Simulation summary

r2SCAN linear response gives trigonal HfMnSb2 (space group P-3m1) (transition: Curie) a θCW (linear response) of 470 K, a magnon bandwidth from linear-response theory of 104 meV and a magnon stiffness (linear response) of 255 meV Å². r2SCAN linear response gives YFe2Co3 (space group P6/mmm) (transition: Curie) a θCW (linear response) of 2484 K, a magnon bandwidth from linear-response theory of 1034 meV and a magnon stiffness (linear response) of 847 meV Å². PBE linear response gives tetragonal K2NiPtF6 (space group P4/m) (transition: Néel) a θCW (linear response) of -687 K, a magnon bandwidth from linear-response theory of 352 meV and a spin-wave velocity vsw from linear-response theory of 100.1 km s⁻¹. PBE+U linear response gives tetragonal Tl2NiPdF6 (space group P4/mmm) (transition: Néel) a θCW (linear response) of -519 K, a magnon bandwidth from linear-response theory of 262 meV and a spin-wave velocity vsw from linear-response theory of 49.4 km s⁻¹. PBE+U linear response gives MnO (space group Pa-3) (transition: Néel) a θCW (linear response) of -1033 K, a magnon bandwidth from linear-response theory of 84 meV and a spin-wave velocity vsw from linear-response theory of 23.8 km s⁻¹. Measurements on MnO (fcc, Fm-3m) find a Curie-Weiss temperature of -610 K. r2SCAN linear response predicts that Mn3Fe2Se6 (space group C2) (transition: Curie) has a θCW (linear response) of -1237 K. r2SCAN linear response predicts that monoclinic KCoPdF6 (space group P2/m) has a θCW (linear response) of -94 K. r2SCAN linear response predicts that Ac2CuTcO6 (space group P21/c) (transition: Néel) has a θCW (linear response) of -506 K, a magnon bandwidth from linear-response theory of 399 meV and a spin-wave velocity vsw from linear-response theory of 61.9 km s⁻¹. PBE+U linear response gives orthorhombic NiMnSe2 (space group Pmma) (transition: Néel) a θCW (linear response) of -530 K, a magnon bandwidth from linear-response theory of 197 meV and a spin-wave velocity vsw from linear-response theory of 34.8 km s⁻¹. r2SCAN linear response gives tetragonal Sr3V2H2O5 (space group I4/mmm) a θCW (linear response) of -34 K. r2SCAN linear response gives orthorhombic KCuMnSe2 (space group Cccm) (transition: Néel) a θCW (linear response) of -997 K, a magnon bandwidth from linear-response theory of 101 meV and a spin-wave velocity vsw from linear-response theory of 45.9 km s⁻¹. r2SCAN linear response predicts that tetragonal Mn2ZnP2 (space group P-4m2) (transition: Curie) has a θCW (linear response) of -2026 K. r2SCAN linear response gives GaRuO4 (space group I41md) (transition: Néel) a θCW (linear response) of -538 K, a magnon bandwidth from linear-response theory of 82 meV and a spin-wave velocity vsw from linear-response theory of 26.9 km s⁻¹. PBE linear response gives tetragonal Co4S5 (space group I-4) (transition: Néel) a θCW (linear response) of -287 K. r2SCAN linear response gives orthorhombic NiTh2N3 (space group Immm) a θCW (linear response) of 72 K. r2SCAN linear response predicts that tetragonal RbMn2Zn2As3 (space group P-4m2) (transition: Néel) has a θCW (linear response) of -978 K and a magnon bandwidth from linear-response theory of 91 meV.